Calculated properties

Formula, Space group, System, Theory, Remark, Result
YScAu₂Si₂, P3m1, P = 4 GPa, r2SCAN, -, electronic DOS in a window of about ±0.2 eV centered on the Fermi energy 0.446 states/eV per atom
Li₂HgSiS₃Se, Cm, -, MACE-MPA-0 (machine-learned potential), -, G_H 17.32 GPa; Young's modulus (Voigt–Reuss–Hill average) 44.79 GPa; ν_VRH 0.293; v_L (polycrystal) 3.873 km s⁻¹; polycrystalline transverse sound velocity 2.096 km s⁻¹; θ_D from elastic constants 248.6 K
SrCaIr₂O₆, C2/m, -, optB86b-vdW, -, net spin moment 0.07 μB/atom
ordered Al₀.₇₅Ga₀.₂₅O, C2, -1% equibiaxial strain in (001), PET-OMat-S (machine-learned potential), -, strain-induced change in total energy 2.592 meV per atom; half-trace of the in-plane stress tensor (compression negative) -3.128 GPa
MgScTa, I4mm, on the lattice of MgScZr, HSEsol, -, calculated band gap 0.00 eV
Eu₂H₃Cl, P-3m1, +2.4% equibiaxial strain in (0001), PBEsol+SOC, -, net spin moment 2.32 μB/atom
RhSeSO₈, Cm, -, r2SCAN+D3(BJ), doubtful: it relaxed to a cell whose proportions differ from the given one's by over 8%, max. atomic spin moment m_s 0.585 Bohr magnetons
YWO4, Cmmm, +3% biaxial strain in the (010) plane, PBEsol, -, atomic volume 13.4 Å^3/atom
ordered PbS₀.₅Te₀.₅, Cmmm, -, PBEsol, doubtful: it relaxed to a cell whose proportions differ from the given one's by over 8%, relative energy vs. I41/amd ordering -28.43 meV per atom
GaSnBi, I4mm, -0.5% equibiaxial strain in (100), SCAN, -, electronic DOS in a window of about ±0.2 eV centered on the Fermi energy 0.483 states/eV per atom; average Fermi velocity 11.35 10⁵ m/s
Ta₂W₂Co, I4/mmm, -, HSE06, not the ground state, atomic volume 15.9 Å^3/atom
chalcopyrite AgGaS₂, -, -, GLLB-SC, -, CBM effective mass 0.18 m0